KSb(PO4)2 (space group R-3) / r2SCAN / E_f -2.17 eV per atom